According to transition-state theory on rev-vdW-DF2//r²SCAN+rVV10, the reaction Hf(MeCp)2Me(OMe) → Hf(MeCp)2(OMe)* + Me* (Hf(MeCp)2Me(OMe) = methoxo(methyl)bis(methylcyclopentadienyl)hafnium) at a full inhibitor layer of butylphosphonic acid (bound by BuPO3H2 → PC4H10O3* + ½ H2; 5.7 per nm²) on bare Ru(0001) (1.57 nm² cell, gas at 10 Pa) (remark: not checked against measurements; a surface atom is drawn up, over an unknown barrier; from a constrained structure, not a true saddle; the final products' energy is unknown; the reference layer relaxed to a lower form; the top may be a constrained point on the way into the layer; with estimated vibrations) has a log10 of the site-normalised net rate (s⁻¹) at 150 °C, parallel reactions not considered of -82.1, a log10 of the site-normalised net rate (s⁻¹) at 250 °C, parallel reactions not considered of -67.3 and a log10 of the site-normalised net rate (s⁻¹) at 350 °C, parallel reactions not considered of -57.2.
At the ωB97M-V/SMD//B3LYP-D4 with 12 explicit outer waters plus a DLPNO-CCSD(T) correction found without them level, the aqueous equilibrium [WO4]²⁻ + H3PO4 + H2O ⇌ [WO2(HPO4)(OH)2(H2O)]²⁻ (ligand, in any protonation state: phosphate) (remark: not checked against measurements, and ωB97M-V/SMD's mean absolute error on binding constants is 1.8 log units) shows a log10(K$_{eq}$) at T = 25 °C of 5.0.
According to PBEsol, the fcc Cu(111) / 6.8 C atoms per nm² / hcp Ru(0001) junction (listed from the bottom up, matched at 13:12 surface cells, strained by up to 1.4%, each crystal's close-packed rows turned from the last one's by 16°) (remark: the same calculation in r2SCAN missed its lab check; an idealized interface) has a W$_{sep}$ at the weakest cut of 3.12 J m⁻².
At the HISS level, interstitial N$_2$ in a-Ga$_2$O$_3$ (electron chemical potential at the CBM, N$_2$ gas reservoir) (remark: a learned potential made the glass; not checked against measurements; without dispersion) shows a site-to-site spread (1σ) in formation energy next to voids for charge state 0 of 0.57 eV.
According to HSE06 ΔSCF on r²SCAN+rVV10 geometries, an O atom (bonded to C, and to Si of the surface) of intact adsorbed acetic acid on dried amorphous SiO2, with strained, exposed Si and 1.4 free OH per nm² (coverage 0.69 per nm²) (remark: not checked against measurements; one small patch, and a learned potential made the glass; the surface is metastable, as it has a lower form; at best metastable, as a reacted form is lower) has a ΔE$_B$(O 1s) relative to C-bonded O in AcOH gas of 1.89 eV.
According to r²SCAN with a full core hole, an O atom (of a hydroxyl; neighbours Ga at 2.02 Å (which has 5 O), In at 2.28 Å (6 O), In at 2.33 Å (5 O); H at 0.983 Å; 0.98 Å from the defect) at interstitial H (charge +1; as a hydroxyl; nearest metals In at 2.5 Å, In at 2.7 Å, In at 2.7 Å, Ga at 2.7 Å and Ga at 2.8 Å) in glassy InGaZnO$_4$ (remark: such values missed their lab check; a learned potential made the glass) has an O K-edge onset energy relative to that of the same atom in the defect-free cell of 1.93 eV and a defect-induced shift of the same atom's O K-edge absorption centroid of 1.04 eV.
At the r²SCAN level, polar orthorhombic (Pca21) ZrO$_2$ with Mg on 9.38% of the cation sites and compensating vacancies on 4.69% of the O sites (zero stress, one Zr$_{29}$Mg$_3$O$_{61}$ SQS supercell, coherent switching, oxygen moving across the cation planes, Pbcm pathway) (remark: not checked against measurements; a more distorted form of the stress-free polar phase is lower) shows a switching barrier E$_b$ of 150.4 meV per formula unit, an energy of the switched state relative to the initial state, with the dopant sites unchanged of 31.3 meV per formula unit and a P$_s$ = ΔP/2 along the c axis of 73.3 μC cm⁻².
According to r²SCAN, Cu_Co at the Σ11 (113)[1$\bar{1}$0] symmetric tilt grain boundary in CaF2-type CoSi$_2$ (substitutional at a Co site 3.6 Å from the GB plane, one solute per 0.94 nm²) (remark: not checked against measurements) has an E$_{seg}$ relative to a substitutional site in bulk CoSi$_2$ (negative if bound) of 0.10 eV.
At the ωB97M-V//ωB97X-D3(BJ) level, the gas-phase dissociation BiMe3⁺ → BiMe2 + CH3⁺ (remark: not checked against measurements) shows an E$_{diss}$ at 0 K of 3.95 eV.
At the ωB97M-V/SMD//B3LYP-D4 level, the third intermediate in the aqueous cleavage of the Si-N bond of Si(NH2)3-NHSiH3 (a cluster model of silicon nitride) by two HF (3 further explicit waters, etchant at 1 mol/L, its parts already together, associative path; at this point: adduct) shows a Wiberg bond order (WBO) of the silicon–nitrogen bond to the leaving group of 0.65, a partial charge on the central Si from IAO population analysis of 1.80 e and an intrinsic atomic orbital (IAO) charge of the departing nitrogen of -1.20 e.
At the HSE06 on r²SCAN geometries level, an In atom (bonded to 5 O; 3.94 Å from the defect) at an O vacancy holding one H (charge +1; as H on metal; the missing O was bonded to 3 In; nearest metals In at 2.2 Å, In at 2.2 Å, In at 2.3 Å, In at 3.8 Å and In at 3.8 Å) in glassy In$_2$O$_3$ (remark: such values missed their lab check, which had only other elements; a learned potential made the glass) shows a ¹¹⁵In quadrupolar coupling constant C_Q of -224 MHz.
According to r²SCAN ΔSCF on r²SCAN+rVV10 geometries, a Cl atom (bonded to 3 W of the surface) of reacted ClF3 (split into Cl (on W) and 3 × F (on W)) on pristine W(110) (areal coverage of 0.88 per square nanometer) (remark: not checked against measurements; other products may be lower) has a Cl 2p3/2 binding energy shift relative to Cl bonded to 3 F in gas-phase ClF$_3$, with the work function of the adsorbate-free surface added of -8.24 eV, an initial-state Cl 2p3/2 binding energy shift (vs. Cl bound to 3 F in gaseous ClF$_3$, work function of the adsorbate-free surface added) of -4.28 eV and a core-hole relaxation component of the chlorine 2p3/2 binding energy shift relative to Cl bonded to 3 F in an isolated ClF$_3$ molecule, vacuum-aligned by adding the work function of the adsorbate-free slab of -3.96 eV.
According to RPBE//rev-vdW-DF2, the reaction HCN* → CH* + N* on N/Ti-terminated TiN(100) (remark: not checked against measurements) has a Δ$_r$E for separately adsorbed species of 1.94 eV.
At the r²SCAN level, the Σ39 (752)[-111] symmetric tilt grain boundary in bcc Mo (remark: this method missed its lab check) shows a grain boundary energy (γ$_{gb}$) of 2.092 J m⁻² and an excess volume divided by interface area, δV of 0.25 Å.
At the HSE06-D3(BJ)//r²SCAN+rVV10 level, the reaction O-H* + MoO2Cl2 → O-MoO2Cl* + HCl (first ligand exchange) on hydroxylated anatase TiO$_2$(001), OH_t density = 4.7 nm⁻² (t = terminal) (lateral cell area of 1.28 nm²) (remark: not checked against measurements) shows a reaction energy from separated reactants to separated products of -0.34 eV, a reaction energy at the most stable site found, from separated reactants to separated products of -0.58 eV, an E$_{rxn}$ with the gaseous product still adsorbed, relative to the separated reactants of -0.86 eV and an energy needed to release the adsorbed product into the gas phase of 0.52 eV.
At the HSE06-D3(BJ)//r²SCAN+rVV10 level, the reaction SnCl4 → SnCl3* + Cl* (opening one of the surface's Si-Si bonds) on Si(100)-(2×1) with two H per dimer, one on each dimer atom (slab cell with a surface area of 1.18 nm²) (remark: not checked against measurements; other bonds change too) shows a ΔE$_r$ for forming the adsorbed products from the non-interacting reactants of -1.18 eV.
At the LAK on r²SCAN geometries level, a Zn atom (bonded to 4 O; 2.94 Å from the defect) at an O vacancy holding two H (charge +2; as one H on metal and a hydroxyl; the missing O was bonded to 1 Ga and 3 Zn; nearest metals Ga at 1.8 Å, Zn at 2.1 Å, Zn at 2.3 Å, Zn at 2.8 Å and Zn at 3.3 Å) in amorphous In-Ga-Zn oxide (In:Ga:Zn = 1:3:6) (remark: such values missed their lab check; a learned potential made the glass; the structure isn't a minimum in HSE06) shows a C_Q (e²qQ/h) of ⁶⁷Zn of -33.4 MHz.
At the a collision-limit estimate on ωB97M-V//PBE0-D3(BJ) level, the gas-phase reaction Si(NMe2)3(OPh) → Si(NMe2)3 + OPh (remark: not checked against measurements) shows a log10 of the upper limit to the high-pressure-limit rate constant (s⁻¹) at 200 °C of -28.9, a log10 of the upper limit to the high-pressure-limit rate constant (s⁻¹) at 300 °C of -20.2 and a log10 of the upper limit to the high-pressure-limit rate constant (s⁻¹) at 400 °C of -14.1.
According to PBEsol, randomly placed Si atoms on Pt sites in PtSi (platinum silicide) (Pnma, orthorhombic) (24% of Pt sites, equivalent to 12.0 per 100 total lattice sites) (remark: the perfect host distorts too; the lattice partly rebuilt itself on relaxing; a cell changed shape, which a film might not allow; not fully relaxed) has a density of states at the Fermi level of 0.28 states/(eV atom).
According to r²SCAN, an interstitial B atom in rhombohedral BaTiO$_3$ (remark: a lower state may be missing) has a number of unpaired spins in charge state +3 of 0.0 and a number of unpaired spins in charge state +2 of 1.
At the B2GP-PLYP-D3(BJ)//ωB97X-D3(BJ) level, the gas-phase electron-impact dissociative ionization e + CClI → CCl⁺ + I + 2e (remark: this method's mean absolute error is over its lab check's limit) shows a thermochemical reaction threshold ΔE(0 K) of 10.77 eV.
According to r²SCAN+rVV10, an anatase TiO$_2$ supercell of 12 formula units with 2 Ti replaced by Er and 1 O vacancy (stress-free P1 structure, lowest-energy arrangement identified) (remark: not checked against measurements) has a mean distance between titanium and its coordinating neighbours of 1.923 Å, an effective coordination number of Ti of 5.4, a mean distance between erbium and its coordinating neighbours of 2.186 Å and an effective coordination number of Er of 5.8.
According to PBEsol, polar orthorhombic ZrO$_2$ (S.G. 29, Pca21), 4.69% O site vacancies, uncompensated (no applied stress, Zr$_{32}$O$_{61}$ supercell, polarization reversed uniformly by way of the tetragonal phase) (remark: not checked against measurements) has a switching barrier E$_b$ of 44.9 meV per formula unit, an energy of the switched state relative to the initial state, with the dopant sites unchanged of 0.0 meV per formula unit and a P$_s$ = ΔP/2 along the c axis of 57.9 μC cm⁻².
At the r²SCAN-D4/SMD//B3LYP-D4 level, acid hydrolysis of the Si–O bond in the SiO$_2$ cluster model Si(OH)F$_2$-OSiH$_3$ by aqueous H$_3$O⁺ (1 M etchant, 3 more waters treated explicitly, associative channel) (remark: this method missed its lab check; probably too high, as the hydronium must stay beside the bond) shows a largest free energy barrier at 25 °C measured from the reactants or any preceding minimum of 65.9 kJ/mol and a log10 of the Eyring rate constant per bond (s⁻¹) at 25 °C and 1 M etchant of 1.2.